β-carborundum, Ru_C, neutral, 1e20 defects/cm³ | r2SCAN + T-matrix and Boltzmann transport (remark: this method missed its lab check; may not be converged in the phonon mesh) | lattice thermal conductivity at 300 K (with only the defect's mass change) 207 W/(m K) | lattice thermal conductivity at 300 K (with only the defect's force-constant change) 281 W/(m K)